DFT results

- monoclinic Rb2K2RhO4 [C2/m], Cr-for-Rh substitution (Cr(Rh)), 1 in 4: r2SCAN meta-GGA net spin magnetisation per cell 9.03 μ_B, maximum spin magnetic moment on a single atom 1.456 μ_B
- tetragonal SrFeCoSi2 [I-4m2]: r2SCAN meta-GGA formation enthalpy -0.34 eV/atom
- orthorhombic Ag2BiInS4 [Pmn21]: r²SCAN+D3(BJ) (remark: doubtful: it includes the strain energy of another functional's geometry) formation enthalpy -0.41 eV/atom
- (10-10) trigonal Ba2MgSn6 surface [P-3m1], 18.0 Å film: r²SCAN+rVV10+SOC (remark: doubtful: it includes the strain energy of another functional's geometry) surface energy σ 0.54 J/m^2